## LaAuCu4 (F-43m)
mBEEF results
density of states within about 0.4 eV of the Fermi level: 0.459 states/eV per atom

## D0c Pt3Al
DFT (LDA) results
density of states within about 0.4 eV of the Fermi level: 0.505 states/eV per atom

## LuCuCoP2 (F222)
DFT-r2SCAN results
density of states within about 0.4 eV of the Fermi level: 0.329 states/eV per atom

## T′-La2CuO4 (I4/mmm), Te substituting for Cu, 1 in 5
optPBE-vdW results
remark: doubtful: the average over energy may be far from the value at the Fermi level itself, and can even change the other way
density of states within about 0.4 eV of the Fermi level: 0.185 states/eV per atom

## Mg6LaCu2 (P4/mmm, no. 123), Au-for-Mg substitution (AuMg) (site 2 of 3), 1 of 24 replaced
BLYP results
density of states within about 0.4 eV of the Fermi level: 0.545 states/eV per atom

## Pd3Te8 (R-3, no. 148), neutral Te-on-Pd antisite defect (TePd), 33 atoms/cell
DFT-PBEsol results
density of states within about 0.4 eV of the Fermi level: 0.510 states/eV per atom

## ScPdAg (Cmcm, no. 63), neutral Ag vacancy (VAg), 36 atoms/cell
DFT-r2SCAN results
density of states within about 0.4 eV of the Fermi level: 0.473 states/eV per atom

## Pt3Au2 (P-3m1, no. 164), Cd-for-Au substitution (CdAu), 1 of 14 replaced
DFT-r2SCAN results
density of states within about 0.4 eV of the Fermi level: 0.846 states/eV per atom

## Au4In2Sb (P2_1/m, no. 11), neutral Au vacancy (VAu) (10-fold site), 28 atoms/cell
TM results
density of states within about 0.4 eV of the Fermi level: 0.411 states/eV per atom

## WGe2 (I4/mmm, no. 139), Ni-for-Ge substitution (NiGe), 25% Ni doping
DFT (LDA) results
density of states within about 0.4 eV of the Fermi level: 0.862 states/eV per atom

## Al2AsSb (C2/m, no. 12), Si-for-Sb substitution (SiSb), 1 of 18 replaced
optPBE-vdW results
density of states within about 0.4 eV of the Fermi level: 0.374 states/eV per atom

## C15 NbCo2 (Fd-3m), Ti substituting for Co, 1 in 16
DFT-r2SCAN results
remark: doubtful: the average over energy may be far from the value at the Fermi level itself, and can even change the other way
density of states within about 0.4 eV of the Fermi level: 1.361 states/eV per atom

## Zr3B4 (Immm), neutral C interstitial, 35-atom cell
HSE03 results
density of states within about 0.4 eV of the Fermi level: 0.274 states/eV per atom

## PdAuAgIn2 (P3m1, no. 156)
DFT-r2SCAN results
density of states within about 0.4 eV of the Fermi level: 0.371 states/eV per atom

## MgSc2Pd3 (P-3m1, no. 164)
DFT-PBEsol results
density of states within about 0.4 eV of the Fermi level: 0.577 states/eV per atom

## La6In2NO (Fm-3m, no. 225)
DFT-r2SCAN results
density of states within about 0.4 eV of the Fermi level: 0.523 states/eV per atom